[transition-state theory on HSE06-D3(BJ)//r²SCAN+rVV10] amorphous HfO2 with 6.7 OH per nm² on which Ru(chd)(CO)3 has adsorbed as Ru(chd)(CO)2* with release of CO, reaction Ru(chd)(CO)2* + H2 → Ru(chd)(CO)2(H2) (which leaves the surface), cell footprint 1.19 nm², gas pressure set to 10 Pa (remark: not checked against measurements; one patch of a glass that a learned potential made): log10 of the net turnover frequency in s⁻¹ at 150 °C, neglecting competing reactions = -2.5, log10 of the net turnover frequency in s⁻¹ at 250 °C, neglecting competing reactions = -0.6, log10 of the net turnover frequency in s⁻¹ at 350 °C, neglecting competing reactions = 0.3, log10 of the net turnover frequency in s⁻¹ at 450 °C, neglecting competing reactions = 0.9
[transition-state theory on rev-vdW-DF2//r²SCAN+rVV10] bare Cu(111), reaction MoCl5 → MoCl4* + Cl* at a full inhibitor layer of acetic acid (bound by AcOH → C2H3O2* + ½ H2; 6.7 per nm²), less one molecule per cell,, 1.48 nm² cell, gas at 10 Pa (remark: not checked against measurements; from a constrained structure, not a true saddle; the adsorbed precursor is ionized, so this holds only at about one per cell; the inhibitors move aside, over an unknown barrier; the top may be a constrained point on the way into the layer; with estimated vibrations): Arrhenius activation energy at 400 °C, relative to the adsorbed state = 0.27 eV